Calculated properties

Formula	Case	Method	Remark	Result
substitutional antimony impurity at the Σ5 (210)[001] symmetric tilt grain boundary in face-centered cubic copper	GB coverage of one Sb atom per 0.14 nm², uniaxial strain along the GB normal at 0 K with no lateral strain, 30-site bicrystal supercell, shortest dimension 3.6 Å, 12 Å between GBs, zero strain at the solute-free bicrystal length, positive in tension	RPBE	not fully relaxed	normal stress at 20.25% elongation 7.7 GPa; normal stress at 21% elongation 7.6 GPa
Σ5 (310)[001] symmetric tilt grain boundary in bcc Mo	tension along z (GB normal) at 0 K, εxx = εyy = 0, 26-site bicrystal, min. width 3.2 Å, inter-GB distance 13 Å, ENCUT = 450 eV, εzz referred to the pure bicrystal length, σzz > 0 for tension	r2SCAN meta-GGA	not fully relaxed	normal stress at 15% elongation 19.9 GPa
B_i at the Σ3(111)[11̄0] STGB in bcc W	GB coverage of one B atom per 0.17 nm², uniaxial strain along the GB normal at 0 K with no lateral strain, 30-site bicrystal supercell, shortest dimension 4.5 Å, 14 Å between GBs, zero strain at the solute-free bicrystal length, positive in tension	DFT (PBEsol)	-	normal stress at 0% elongation -6.9 GPa; normal stress at 3% elongation 8.0 GPa; normal stress at 6% elongation 19.6 GPa; normal stress at 9% elongation 28.3 GPa; normal stress at 12% elongation 34.4 GPa; normal stress at 15% elongation 39.1 GPa